At the DFT (r2SCAN) level, Fe incorporated on the Mg sublattice in geikielite (magnesium titanate) (space group R-3, no. 148) (1 out of 8) shows a cell parameter a of 5.056 Å, a lattice constant c of 13.88 Å, a ⟨d<sub>NN</sub>⟩ (dopant site, 6-fold coordination) of 2.104 Å and a relative change in volume per atom of 0.129 %. According to DFT-PBEsol, Zn incorporated on the Cu sublattice in Y<sub>3</sub>Cu<sub>4</sub>Si<sub>4</sub> (space group C2/m, no. 12) (1 out of 12) has a cell parameter a of 7.665 Å, a lattice constant b of 13.56 Å, a lattice constant c of 4.108 Å, a ⟨d<sub>NN</sub>⟩ (dopant site, 5-fold coordination) of 2.515 Å and a relative change in volume per atom of 0.545 %. According to DFT (r2SCAN), Pb incorporated on the Ti sublattice (next to 3 C and 1 N) in Ti<sub>8</sub>C<sub>3</sub>N<sub>2</sub> (space group C2/m, no. 12) (1 out of 16) has a cell parameter a of 10.63 Å, a lattice constant b of 6.036 Å, a lattice constant c of 5.405 Å, a ⟨d<sub>NN</sub>⟩ (dopant site, 4-fold coordination) of 2.488 Å and a relative change in volume per atom of 3.131 %. At the DFT (r2SCAN) level, Hf incorporated on the La sublattice in LaAg<sub>2</sub>Al<sub>3</sub> (space group P6/mmm, no. 191) (1 out of 9) shows a cell parameter a of 5.567 Å, a lattice constant c of 4.392 Å, a ⟨d<sub>NN</sub>⟩ (dopant site, 18-fold coordination) of 3.417 Å and a relative change in volume per atom of -0.981 %. According to DFT (r2SCAN), a 2D sheet of Cu<sub>2</sub>TeCl<sub>6</sub> has a cell parameter a of 6.513 Å and a thickness between the outermost atoms of 2.973 Å. At the DFT (r2SCAN) level, ordered Hf<sub>0.5</sub>Ti<sub>0.5</sub>N (space group R-3m, no. 166) shows a cell parameter a of 3.120 Å and a lattice constant c of 15.11 Å. According to rVV10, H4CdCN2OCl2 (space group P-1) has a cell parameter a of 3.803 Å, a lattice constant b of 8.078 Å and a lattice constant c of 9.670 Å. According to DFT (r2SCAN), Ti3NTe (space group Cmcm) has a cell parameter a of 3.367 Å, a lattice constant b of 11.14 Å and a lattice constant c of 8.019 Å. At the DFT (r2SCAN) level, TaRu5Al4 (space group P4/mmm) shows a cell parameter a of 3.044 Å and a lattice constant c of 14.94 Å. At the DFT (r2SCAN) level, SnGe<sub>2</sub>Si<sub>3</sub>N<sub>8</sub> (space group Pm, no. 6) shows a cell parameter a of 7.866 Å, a lattice constant b of 3.040 Å and a lattice constant c of 7.986 Å. According to DFT (r2SCAN), Hg incorporated on the Zn sublattice (site 1 of 3) in MgCdZn<sub>6</sub>S<sub>8</sub> (space group P-42m, no. 111) (1 out of 12) has a cell parameter a of 5.509 Å, a lattice constant c of 11.05 Å, a ⟨d<sub>NN</sub>⟩ (dopant site, 4-fold coordination) of 2.545 Å and a relative change in volume per atom of 1.692 %. According to DFT-PBEsol, FeCoPdNi (space group P4mm, no. 99) has a cell parameter a of 2.558 Å and a lattice constant c of 7.218 Å.